Computed values

Ge4 Ir3 Pt1 Y2 in P-4m2 was studied in r²SCAN, where its mean Bader basin volume (Y) equals 15.1 Å³, its mean Bader basin volume (Ir) equals 22.8 Å³, its mean Bader basin volume (Pt) equals 21.3 Å³ and its mean Bader basin volume (Ge) equals 14.6 Å³. Be4 Li1 P3 in R-3m was studied in r²SCAN, where its mean Bader basin volume (Li) equals 3.6 Å³, its mean Bader basin volume (Be) equals 2.3 Å³ and its mean Bader basin volume (P) equals 31.3 Å³. Within r²SCAN, Ag1 Pd4 in Immm is found to have a mean Bader basin volume (Pd) of 15.4 Å³ and a mean Bader basin volume (Ag) of 15.1 Å³. Tb3CuSiS7 in P63 was studied in r²SCAN, where its mean Bader basin volume (Tb) equals 16.0 Å³, its mean Bader basin volume (Cu) equals 12.6 Å³, its mean Bader basin volume (Si) equals 5.3 Å³ and its mean Bader basin volume (S) equals 25.2 Å³. Within r2SCAN+U, O6 Pb1 Pu1 Sr2 in P21/c is found to have a mean Bader basin volume (Sr) of 17.2 Å³, a mean Bader basin volume (Pb) of 20.4 Å³, a mean Bader basin volume (Pu) of 13.9 Å³ and a mean Bader basin volume (O) of 15.3 Å³. Ag3 Au5 Sr4 in Pm was studied in r²SCAN, where its mean Bader basin volume (Sr) equals 19.3 Å³, its mean Bader basin volume (Ag) equals 24.5 Å³ and its mean Bader basin volume (Au) equals 29.5 Å³. B6 Co12 Sc1 in R-3m was studied in r²SCAN, where its mean Bader basin volume (Sc) equals 11.5 Å³, its mean Bader basin volume (Co) equals 10.3 Å³ and its mean Bader basin volume (B) equals 7.8 Å³. Within r²SCAN, B1 Ge3 Zr5 in P63/mcm is found to have a mean Bader basin volume (Zr) of 15.0 Å³, a mean Bader basin volume (Ge) of 24.3 Å³ and a mean Bader basin volume (B) of 14.6 Å³. Within r2SCAN+rVV10, P1 S1 Se2 Tl1 in Immm is found to have a mean Bader basin volume (Tl) of 30.0 Å³, a mean Bader basin volume (P) of 13.3 Å³, a mean Bader basin volume (Se) of 31.5 Å³ and a mean Bader basin volume (S) of 25.2 Å³. ordered Zr0.5Ti0.5 in Amm2 was studied in r²SCAN, where its mean Bader basin volume (Zr) equals 23.0 Å³ and its mean Bader basin volume (Ti) equals 17.8 Å³. Ca2 Ge3 Li1 Pt4 in P-4m2 was studied in r²SCAN, where its mean Bader basin volume (Li) equals 3.2 Å³, its mean Bader basin volume (Ca) equals 13.4 Å³, its mean Bader basin volume (Pt) equals 25.5 Å³ and its mean Bader basin volume (Ge) equals 16.9 Å³. Within r²SCAN, CsReCl2F6 in P21/c is found to have a mean Bader basin volume (Cs) of 37.2 Å³, a mean Bader basin volume (Re) of 10.1 Å³, a mean Bader basin volume (Cl) of 27.1 Å³ and a mean Bader basin volume (F) of 16.7 Å³. Cr3 N2 in R-3c was studied in r²SCAN, where its mean Bader basin volume (Cr) equals 10.0 Å³ and its mean Bader basin volume (N) equals 9.6 Å³. Al1 Au1 Ni1 Zr1 in P63mc was studied in r²SCAN, where its mean Bader basin volume (Zr) equals 13.8 Å³, its mean Bader basin volume (Ni) equals 17.6 Å³, its mean Bader basin volume (Au) equals 25.6 Å³ and its mean Bader basin volume (Al) equals 8.7 Å³. Within r²SCAN, KTl3Be2F8 in P-3m1 is found to have a mean Bader basin volume (K) of 17.9 Å³, a mean Bader basin volume (Tl) of 29.0 Å³, a mean Bader basin volume (Be) of 1.3 Å³ and a mean Bader basin volume (F) of 15.4 Å³. Within r²SCAN, Ag1 Al4 Pd3 Y2 in P-4m2 is found to have a mean Bader basin volume (Y) of 16.4 Å³, a mean Bader basin volume (Pd) of 30.1 Å³, a mean Bader basin volume (Ag) of 24.4 Å³ and a mean Bader basin volume (Al) of 9.9 Å³.